Calculated properties

interstitial H in amorphous In-Al-Zn oxide (In:Al:Zn = 3:1:2) (mean over O sites bonded to 2 In + 2 Zn) was studied in r²SCAN (remark: a learned potential made the glass; not checked against measurements), where its site energy relative to the O-site mean in charge state +1 equals -0.01 eV.
interstitial H in amorphous In-Hf-Zn oxide (In:Hf:Zn = 3:1:2) (mean over O sites bonded to 1 In + 1 Hf + 2 Zn) was studied in r²SCAN (remark: a learned potential made the glass; not checked against measurements), where its site energy relative to the O-site mean in charge state +1 equals 0.07 eV.
an extra H atom placed interstitially in amorphous In-Ga-Sn-Zn oxide with In:Ga:Sn:Zn = 2:1:1:2 (avg. over O sites with 1 O–Ga, 1 O–Sn and 1 O–Zn bonds) was studied in r²SCAN (remark: a learned potential made the glass; not checked against measurements), where its site energy relative to the O-site mean in charge state +1 equals 0.05 eV.